compound; symmetry; system; theory; remark; result; measured
HfSn₄S₃Se₇; P3m1; iron at the tin position (Fe_Sn) (site 3 of 4), 1-in-12 replacement; rVV10; doubtful: the moment doesn't fit the electron count, so bands are partly filled on this k-mesh; "net spin moment of the cell 1.254 μB; largest spin moment on one atom 1.590 μB"; -
Ca-Mg-Pt compound Ca₂MgPt₂; Immm; (1 0 0) facet, 6.4 Å thin film; HSE06; -; work function 3.52 eV; -
Hf-Pt-In compound HfPt₄In; P2₁/m; cobalt at the platinum position (Co_Pt) (next to 3 Hf, 1 In and 8 Pt), 1-in-16 replacement; PBEsol+DMFT; -; "largest lasting moment of a d shell in the paramagnet 1.350 μB; largest instantaneous moment of a d shell 1.740 μB"; -
zirconium telluride (Zr₅Te₆); P3̄m1; -; r2SCAN; -; density of states within about 0.4 eV of the Fermi level 0.561 states/eV per atom; -
zircon-type lutetium orthovanadate; I4₁/amd; phosphorus at the oxygen position (P_O), 1-in-24 replacement; PBEsol; doubtful; calculated widest gap near the Fermi level 0.797 eV; undoped LuVO4 (I41/amd): band gap 3.8 eV (single crystal)
Cu-Pt-Ag compound Cu₃Pt₂Ag₄; Fmm2; -; MACE-MPA-0 (machine-learned potential); -; bulk modulus 115 GPa; -
Ta2NbWS8; Pmm2; neutral Ta vacancy (site 2 of 2), 24-atom cell, from the pure elements; r²SCAN+D3(BJ); -; formation energy 5.91 eV; -
tantalum disulfide; -; bismuth at the sulfur position (Bi_S) in a sheet, 1-in-24 replacement; PET-OMAD-S (machine-learned potential); -; substitution energy 2.31 eV; -